Simulation summary

## La4Mg7Si6 [C2/m]
r2SCAN meta-GGA results
mean Bader charge (La): 1.37 e
mean Bader charge (Mg): 1.48 e
mean Bader charge (Si): -2.64 e